{"compound": "polar orthorhombic (Pca21) HfO2 with Gd on 3.12% of the cation sites and Ta on 3.12% of the cation sites", "system": "stress-free, one quasi-random Hf30GdTaO64 cell", "method": "r²SCAN+rVV10", "effective coordination number of Gd": 6.8, "mean bond length of Gd [Å]": 2.283, "effective coordination number of Hf": 6.8, "mean bond length of Hf [Å]": 2.132, "effective coordination number of Ta": 6.6, "mean bond length of Ta [Å]": 2.047}